Computed values

crystal; system; method; remark; Pd 3d5/2 core-level binding energy relative to EF (calibrated against one experimental peak) [eV]; Pd 3d5/2 binding energy shift relative to the substrate peak [eV]; initial-state component of the Pd 3d5/2 binding energy shift with respect to the substrate line [eV]; final-state contribution to the Pd 3d5/2 core-level shift relative to the substrate peak [eV]
bare (111)-oriented palladium surface; "surface Pd atom (bonded to 9 Pd, and to Ga of the adsorbate; level with the adsorbate-free surface's top heavy atom; one of 3 alike) beside reacted GaMe3 (split into CH3Ga (on Pd) and 2 × CH3 (on Pd)), θ = 0.95 nm⁻²"; r²SCAN ΔSCF on r²SCAN+rVV10 geometries; "its lab check passed, but had no case like this; other products may be lower"; 335.39; 0.30; -0.11; 0.41